* gas-phase electron-impact dissociative ionization ZrCl(OH)₂ + e⁻ → OH⁺ + ZrCl(OH) + 2e⁻: r²SCAN-D4//ωB97X-D3(BJ) (remark: not checked against measurements; a ground state's spin is unsure) thermochemical threshold energy at 0 K 18.57 eV
* bare Cu(111) versus methylated amorphous SiO2 (a model of SiOCH), with 2.8 Si-CH3 and 1.4 OH per nm², initial uptake of bis(ethylcyclopentadienyl)ruthenium after the inhibitor (dimethylamino)trimethylsilane (100 Pa; a full layer wherever it stays), precursor at 10 Pa: transition-state theory on r²SCAN+rVV10 (no better than guessing on published processes) (remark: this method missed its lab check on sticking probabilities; first steps on ideal surfaces, not a film's selectivity; one patch of a glass that a learned potential made; the slab may have a lower form; this approach missed its lab check on selectivity; uptake on Cu(111) may be too high) log10 of the uptake rate on Cu(111) over that on SiOCH (250 °C) 20.5, log10 of the uptake rate on Cu(111) over that on SiOCH (350 °C) 16.7
* gas-phase reaction As(OMe)3 + NH3 → As(NH2)(OMe)2 + MeOH: CCSD(T)//PBE0-D3(BJ) (remark: not checked against measurements) reaction enthalpy at 298 K 25.8 kJ/mol
* Al(CH₃CH(CH₂)CH₃)F(ads) on Al₃Ti(110) (Al-terminated): RPBE//rev-vdW-DF2 (remark: the same calculation in rev-vdW-DF2 missed its lab check) formation energy (against Al(s), CH4(g), HF(g) and H2(g)) 1.18 eV
* bare TiN(100) slab, tricarbonyl(trimethylenemethane)ruthenium adsorbed on a full inhibitor layer of N,N-dimethylaniline (bound by PhNMe2 → C8H10N* + ½ H2; 2.2 per nm²), less one molecule per cell,, 1.78 nm² cell: rev-vdW-DF2//r²SCAN+rVV10 (remark: not checked against measurements; its electronic state is in doubt) molecular adsorption energy (negative if bound) -0.80 eV
* a-InGaZnO₄ cooled at a rate of 3 × 10¹² K/s, Ga atom (bonded to 4 O; 2.75 Å from the defect) at interstitial H (charge -1; as H on metal; nearest metals Zn at 1.8 Å, In at 2.0 Å, In at 2.4 Å, Ga at 2.7 Å and Ga at 2.7 Å): r2SCAN (remark: such values missed their lab check; a learned potential made the glass; usually not the lowest form at this charge) quadrupole coupling C_Q of ⁷¹Ga 19.0 MHz, field-gradient asymmetry η 0.30
* gas-phase dissociation TaCl4(dmp)⁻ → TaCl4 + dmp⁻, dmp: 3-dimethylaminopropyl: ωB97M-V//ωB97X-D3(BJ) (remark: not checked against measurements) dissociation energy at 0 K 5.25 eV
* amorphous SiO₂ functionalized with Si-CH₃ at 4.1 groups per nm², etch step (*O)3Si(CH3) + HF(g) + H2O(g) → (*O)2SiF(CH3) + *OH + H2O(g) (HF breaking the Si-O back bond, with H2O as the proton's relay), at the Si that starts bonded to O at 1.61, O at 1.64, O at 1.66 and C at 1.84 Å, whose 1.66 Å bond breaks, 1.45 nm² cell: RPBE//r²SCAN+rVV10 (remark: not checked against measurements; a better way to the gas may need less; may include the release of crowding strain; one patch of a glass that a learned potential made; one site of one small amorphous model) desorption energy of the gaseous product 0.25 eV
* first transition state in the aqueous cleavage of the Si-C bond of Si(OH)F2-CH3 (a cluster model of a low-k organosilicate) by F⁻, 3 further explicit waters, etchant at 1 mol/L, associative path; at this point: Si-F forms: B3LYP-D4/C-PCM Si-C distance (bond to the leaving group) 1.846 Å, magnitude of the imaginary frequency 158 cm-1, Si-F distance (forming bond) 2.291 Å, angle between the forming bond and the bond to the leaving group 83 degrees
* tetragonal Zn₃P₂: RPBE//rev-vdW-DF2 (remark: not checked against measurements) harmonic enthalpy of formation at 298 K (from solid Zn and black phosphorus) -0.234 eV/atom
* Si-O bond breaking by H₂O₂(aq), without O-O scission, in SiO₂ modeled as a Si(OSiH₃)₂(OH)-OSiH₃ cluster, 3 further explicit waters, etchant at 1 mol/L, associative path: B3LYP-D4/C-PCM (remark: this method missed its lab check) Gibbs energy rise at 25 °C (between the two points that set ωB97M-V's barrier) 90.1 kJ/mol
* 0.25 ML O(hcp)/Ru(0001)-(2×2), Cl atom (bonded to Si) of intact adsorbed SiMe2Cl2, coverage 0.99 per nm²: RPBE ΔSCF on r²SCAN+rVV10 geometries (remark: not checked against measurements; at best metastable, as a reacted form is lower; the hole is probably overscreened in this small cell; a charge-transfer final state, so the main line may lie higher) core-level Cl 2p3/2 binding-energy shift (relative to Cl bonded to Si in gaseous SiMe2Cl2, after adding the adsorbate-free surface's work function) -0.52 eV
* gas-phase reaction SnH3(NHtBu) → SnH3(NH2) + Me2C=CH2: r²SCAN-D4//PBE0-D3(BJ) (remark: not checked against measurements) reaction enthalpy at 298 K 60.8 kJ/mol
* monoclinic AuAl [P2₁/m], native Al interstitial, cell with β = 92°: RPBE (remark: not checked against measurements) effective formation energy (stoichiometric crystal at 300 °C) 1.71 eV
* Ge, interstitial H, in the lowest form on its migration path: HSE06 (remark: the same calculation in r2SCAN missed its lab check) lowest principal value of the elastic dipole (positive if it expands the crystal) (charge +1, Fermi level at the valence band top) 4.2 eV, middle principal value of the elastic dipole (positive if it expands the crystal) (charge +1, Fermi level at the valence band top) 4.2 eV, highest principal value of the elastic dipole (positive if it expands the crystal) (charge +1, Fermi level at the valence band top) 8.4 eV
* Al2O3 [R-3c], corundum-type structure, in shear on (0001) along [-1100], other stresses relaxed: RPBE (remark: past the first instability in r2SCAN) true shear stress (at 21% shear strain) 17.4 GPa, true shear stress (at 22.8% shear strain) 17.0 GPa, true shear stress (at 24.5% shear strain) 15.5 GPa
* clean Cu(111) surface, reaction C6H13S* → C6H13* + S* at a full inhibitor layer of hexanethiol (bound by HexSH → C6H13S* + ½ H2; 6.1 per nm²), 1.48 nm² cell: transition-state theory on rev-vdW-DF2//r²SCAN+rVV10 (remark: r2SCAN+rVV10 missed its lab check on layers' densities and losses) Arrhenius activation energy of the forward reaction (250 °C) 1.40 eV, log10 of the rate constant of the forward reaction in s⁻¹ (250 °C) -0.5, log10 of the forward rate per site in s⁻¹, ignoring the reverse reaction (250 °C) -0.5
* amorphous Ta₂O₅ surface with an OH density of 4.7 nm⁻², pyridine adsorbed, 1.27 nm² cell: transition-state theory on optB88-vdW//r²SCAN+rVV10 (remark: not checked against measurements; one patch of a glass that a learned potential made; the slab has a lower form) Arrhenius activation energy of molecular desorption (250 °C) 1.39 eV, log10 of the rate constant of molecular desorption in s⁻¹ (150 °C) 0.5, log10 of the rate constant of molecular desorption in s⁻¹ (250 °C) 3.7, log10 of the rate constant of molecular desorption in s⁻¹ (350 °C) 5.8, log10 of the rate constant of molecular desorption in s⁻¹ (450 °C) 7.3
* gas-phase reaction ZnMe2 + H2O → ZnMe(OH) + CH4: CCSD(T)//PBE0-D3(BJ) (remark: not checked against measurements; the barrier from the reactants' complex may be much higher) activation enthalpy at 298 K (one step, from separated reactants) 78.1 kJ/mol
* gaseous FeCl, name: iron monochloride: ωB97M-V//ωB97X-D3(BJ) Fe 4s share of the extra electron's orbital in the relaxed anion 70 %, Fe 3d share of the extra electron's orbital in the relaxed anion 23 %, share of the extra electron's orbital in the relaxed anion that lies outside the free atoms' occupied shells 5 %, root-mean-square radius of the extra electron's orbital in the relaxed anion 1.9 Å
* gaseous TiFCl3, name: trichlorofluorotitanium: ωB97M-V//ωB97X-D3(BJ) Ti 3d share of the extra electron's orbital in the relaxed anion 72 %, Cl 3p share of the extra electron's orbital in the relaxed anion 17 %, share of the extra electron's orbital in the relaxed anion that lies outside the free atoms' occupied shells 9 %, root-mean-square radius of the extra electron's orbital in the relaxed anion 1.3 Å
* gas-phase reaction SbH2(SH) → SbH + H2S: PBE0-D3(BJ) (remark: not checked against measurements) reaction enthalpy at 298 K 134.4 kJ/mol, reaction entropy at 298 K and 1 bar 125 J/(mol K)
* wurtzite GaN with Mg on 37.5% of the cation sites and W on 12.5% of the cation sites, stress-free, one quasi-random Ga24Mg18W6N48 cell: r2SCAN (remark: not checked against measurements) lattice constant a 3.304 Å, lattice constant c 5.213 Å
* orthorhombic TaB [Cmcm], averaged over orientations, single crystal with fully diffuse surfaces: r²SCAN + a Boltzmann size-effect model (remark: not checked against measurements; its bulk resistivity comes from a calculation that missed its lab check) thin-film resistivity at 295 K (5 nm thick) 22.9 μΩ cm, thin-film resistivity at 295 K (10 nm thick) 16.4 μΩ cm, thin-film resistivity at 295 K (20 nm thick) 12.8 μΩ cm, thin-film resistivity at 295 K (50 nm thick) 10.5 μΩ cm
* [Ru(H₂O)₆]³⁺ + C₄H₄NO₂⁻ ⇌ [Ru(C₄H₄NO₂)(H₂O)₅]²⁺ + H₂O in water, ligand, in any protonation state: succinimidate: LC-ωPBE-D3(BJ)/SMD//B3LYP-D4 with no outer waters (remark: the same calculation in ωB97M-V/SMD missed its lab check; the method's mean absolute error on like measurements is 8.8 log units) log10 of the binding constant at 25 °C 24.8
* aniline adsorbed on 4H-SiC(0001), with one OH on each top Si atom, coverage 1.02 per nm², intact: r²SCAN+rVV10 (remark: not checked against measurements; an idealized termination) adsorption energy (negative if bound) -0.64 eV
* Ce-doped polar orthorhombic HfO₂ (Pca2₁) with Ce on 6.25% of cation sites, (111) film at -1% biaxial strain, one quasi-random Hf30Ce2O64 cell, single domain, axis 1 the long one and 3 along the polarization as counted from fluorite: r²SCAN+rVV10 clamped-ion piezoelectric constant e33 0.63 C/m², internal-strain part of the piezoelectric constant e33 -2.21 C/m², clamped-ion elastic constant C33 456 GPa
* borophosphosilicate glass with three B and two P to 14 Si (modelled as Si28B6P4O75), reaction Si-O + H2O → Si-OH + H-O of one molecule with one Si-O bond, at one 1.62 Å bond picked for a low transition state, with the attacked Si bonded to 4 O, and the leaving O to 2 Si at an angle of 133° to the bond, with the molecule beside it, before it reacts: r²SCAN+rVV10 (remark: the glass is a bond-switching model) distance from the attacked Si to the leaving O 1.67 Å, distance from the attacked Si to the molecule's O 1.88 Å, distance from the molecule's O to the transferred H 0.98 Å, distance from the leaving O to the transferred H 2.43 Å
* the gas-phase reaction GaH2Et → GaH3 + C2H4: transition-state theory on r²SCAN-D4//PBE0-D3(BJ) (remark: not checked against measurements; the saddle lies below the separated products) log10 of the high-pressure rate constant in s⁻¹ (200 °C) -0.9, log10 of the high-pressure rate constant in s⁻¹ (300 °C) 1.4, log10 of the high-pressure rate constant in s⁻¹ (400 °C) 3.1
* gaseous VBr3, name: vanadium tribromide: binary-encounter-Bethe (BEB) theory on Hartree-Fock orbitals with an ωB97M-V threshold (remark: not checked against measurements; its ionization threshold is unsure; Hartree-Fock's electronic state may differ from DFT's) total electron-impact ionization cross section at 10 eV 0.0535 Å², total electron-impact ionization cross section at 12 eV 0.354 Å², total electron-impact ionization cross section at 15 eV 2.65 Å², total electron-impact ionization cross section at 20 eV 6.51 Å², total electron-impact ionization cross section at 30 eV 10.9 Å², total electron-impact ionization cross section at 50 eV 14.0 Å²
* C15 HfMo₂, r2SCAN structure: PBEsol ballistic conductance per area (across the (001) plane) 0.629 ×10¹⁵ S/m², ballistic conductance per area (across the (110) plane) 0.636 ×10¹⁵ S/m², ballistic conductance per area (across the (111) plane) 0.620 ×10¹⁵ S/m²
* non-crystalline In–Ga–Zn oxide with [In]:[Ga]:[Zn] = 3:1:2, O atom (bonded to 2 In, 1 Ga and 1 Zn at 1.87 to 2.34 Å), defect-free, quenched sample 6: HSE06 on r²SCAN geometries (remark: such values missed their lab check; a learned potential made the glass; the sign means little, as η is near 1) quadrupole coupling C_Q of ¹⁷O 2.31 MHz